Task: estimate the DD-RSH-CAM result for Hᵢ in Ga2 Na8 O7 (space group P2₁/c).
Answer: (+/−) CTL above the VBM 5.12 eV and (+/−) CTL below the CBM 1.19 eV

Q: What does DFT-HSE06 give for Hᵢ in O14 P5 Y1 (space group C2/c)?
A: The (+/−) CTL above the VBM is 4.01 eV and the (+/−) CTL below the CBM is 3.49 eV.